Computed values

Within r2SCAN+rVV10, the (11-20) surface of Th2Ir (space group P6/mmm) (remark: perhaps lowered by a distortion) is found to have a surface energy σ of 1.04 J m⁻².

The (001) surface of CsCo2Sb2 (space group I4/mmm) (another cut, no spin) was studied in r2SCAN+rVV10, where its surface energy σ equals 0.67 J m⁻².

BaCu2 (10-12) (space group No. 191) was studied in DFT-PBE, where its surface energy σ equals 0.62 J m⁻².

Within DFT-r2SCAN, BaAuSn (011) (space group No. 44) is found to have a surface energy σ of 0.48 J m⁻².